PtCaAs [P-6m2], (11-20)-oriented surface, 8.4 Å thick layer | SG4 | vacuum work function: 3.75 eV
Cu3Ni [P4/mmm] | mBEEF | electronic density of states near the Fermi level (within about 0.2 eV): 0.518 states/eV per atom | avg. Fermi velocity v_F: 5.521 10⁵ m/s
RuAgKF6 [P312], K_i^0 defect, 27 atoms/cell | LC-ωPBE | calculated energy gap between occupied and unoccupied states: 0.000 eV | total spin moment per cell: 5 μ_B | maximum atom-resolved spin moment: 1.191 μ_B
B3N2As [I-4m2], (100)-oriented surface, 8.5 Å thick layer | LAK (remark: doubtful) | vacuum work function: 3.81 eV
Pd3AuBi6Sb2 [R-3] | r2SCAN+SOC | electronic density of states near the Fermi level (within about 0.4 eV): 0.425 states/eV per atom
MgTiZn2, (110) film, about 9 Å thick, with Ag for the outermost Mg | GGA-PBEsol | calculated band-gap energy: 0.00 eV
FeFr3F6 [Fm-3m], (110)-oriented surface, 10.1 Å thick layer | GGA-PBEsol | surface energy γ: 0.23 J m⁻²
Ga6PAs5 [C2], (100) surface, 6.0 Å film | PBEsol+D3(BJ) | calculated minimum direct band gap: 0.319 eV
Mg2SeTe [R3m], neutral Se vacancy, 52-atom cell | HSE | calculated widest gap in the density of states around E_F: 2.120 eV | calculated energy gap between occupied and unoccupied states: 2.120 eV
lutetium oxysulfide [P-3m1], V_S^0 defect, 30-atom cell, μ_i = μ_i(pure element) | r2SCAN+rVV10 | formation energy: 5.29 eV
YbIr2 [Fd-3m] | r2SCAN+rVV10 | electronic density of states near the Fermi level (within about 0.4 eV): 0.805 states/eV per atom
BiSrAsS6 [P312] | HSE | formation energy: -0.26 eV/atom